DFT results

Substitutional rhenium on the magnesium site in magnesium oxide (charge +3, spin 1, about D4h symmetry, nucleus: Re with 6 O at 1.95 to 2.02 Å, part of the defect and with the most spin) was studied in PBEsol on HSE06 geometries (remark: transition-metal guests' couplings missed their lab check; the orbital term is left out, and may be large), where its axial ¹⁸⁷Re hyperfine coupling b (A∥ = a + 2b) equals 114 MHz.
Within DFT-HSE06, Re on Ga's site in β-Ga2O3 (space group C2/m) (charge +3, spin 1/2, on the Ga site with 6 O at a mean 2.00 Å, about Cs symmetry, nucleus: Re with 6 O at 1.86 to 2.02 Å, part of the defect and with the most spin) (remark: transition-metal guests' couplings missed their lab check; the orbital term is left out, and may be large) is found to have an axial ¹⁸⁷Re hyperfine coupling b (A∥ = a + 2b) of -242 MHz.